Calculated properties

C vacancy with added 4 H near the interface of nitrided SiO2 on the polar faces of 4H-SiC, interface 1, nitrided SiO$_{2}$ against the Si face ((0001)) of 4H-SiC, 3.8 Å into the 4H-SiC
functional: r2SCAN
remark: one site in one model; a metastable level in HSE06; the same calculation in HSE06 missed its lab check
ε(+2/+1) − E$_{VBM}$, 4H-SiC: 1.06 eV